DFT results

When the neutral In vacancy (V_In) in AlInScN3 in P3m1 (24-atom cell, from the pure elements) is calculated with PET-OMat-S (machine-learned potential), the formation energy is 3.71 eV.
When ordered InAl0.5Ga0.5O3 in Cm is calculated with MACE-MPA-0+D3(BJ) (machine-learned potential), the shear modulus (Hill average) is 45.29 GPa, the Young's modulus (Hill average) is 123.7 GPa, the highest zone-centre vibration of the computed cell is 741.3 cm⁻¹ and the energy of mixing from InGaO3 and InAlO3 in the Cm structure is -7.751 meV/atom.
We ran BLYP on CuZnO2 in R3m and found that its density of states within about 0.4 eV of the Fermi level is 0.637 states/eV per atom.
When PdPtSi in I-4m2 is calculated with PBE (remark: without LO-TO splitting), the highest zone-center phonon is 318 cm⁻¹.
We ran rev-vdW-DF2 on a free-standing 2D crystal of orthorhombic GeS in Pnma (2 layers) and found that its cleavage energy is 0.50 J/m².
We ran SevenNet-0+D3(BJ) (machine-learned potential) on the neutral Cd vacancy (V_Cd) in cubic CdF2 (24-atom cell, Cd-rich) and found that its formation energy is 7.30 eV.
When a neutral Sn-on-Se antisite (Sn_Se) (next to 3 Sn) in SnHfS2Se2 in P3m1 (24-atom cell, from the pure elements) is calculated with PBE+D3(BJ), the formation energy is 1.09 eV.
When Al5Cu4Ag in Cm is calculated with PET-OMat-S (machine-learned potential), the shear modulus (Hill average) is 49.37 GPa and the Young's modulus (Hill average) is 127.5 GPa.
In the lab, bulk GeO2 (hexagonal, quartz type, P3121) shows a band gap of 6.6 eV. When the quartz-type GeO2(0001) surface (9.5 Å film) is calculated with PBEsol, the calculated band gap is 3.51 eV.
When ordered BeZn0.5Cd1.5Te3 in P1 is calculated with PBEsol, the longitudinal speed of sound in a polycrystal is 3.638 km/s, the transverse speed of sound in a polycrystal is 1.922 km/s and the elastic Debye temperature is 209.2 K.
When a free-standing 2D crystal of Zr3SeS5 is calculated with r2SCAN, the electron affinity is 5.26 eV.
We ran PBE on Bi3Ca2K5 in I4/mmm and found that its bulk modulus is 16 GPa.